orthorhombic ZrNi2Si2 (#69) by SCAN -> DOS within ~0.4 eV of EF 0.553 states/eV per atom
monoclinic WAs2 (tungsten diarsenide) (#12) by MS2 -> DOS within ~0.2 eV of EF 0.374 states/eV per atom
TiGeO4 (Cmmm), -0.75% uniaxial strain along [001] by rMS-RPBEl -> strain energy 0.891 meV per atom, uniaxial normal stress (compression negative) -3.026 GPa
orthorhombic O (oxygen) (#63) by DD-r2SCANH -> calculated E_gap 2.35 eV